We ran PBE0-D3(BJ)//ωB97X-D3(BJ) on the gas-phase dissociative ionization e⁻ + InMe2(acac) → InMe2 + acac⁺ (rearranged) + 2 e⁻ (acac: acetylacetonato) (remark: not checked against measurements) and found that its thermochemical reaction threshold ΔE(0 K) is 12.35 eV.